DFT results

ordered In$_{0.25}$Ga$_{0.25}$Al$_{0.5}$N (Pm, No. 6); GGA-PBE; lattice constant a 5.266 Å; lattice constant b 3.246 Å; lattice constant c 5.684 Å; density 5.034 g/cm³; mean distance to the nearest neighbour 1.937 Å; β of the conventional cell 90.18 °
MnFe2PdNi2 (Cm), +2.4% biaxial strain in the (001) plane; GGA-PBEsol; lattice constant a 8.227 Å; lattice constant b 3.726 Å; lattice constant c 5.055 Å; density 8.919 g/cm³; mean distance to the nearest neighbour 2.464 Å; shortest distance from Pd to its first shell of neighbours 2.521 Å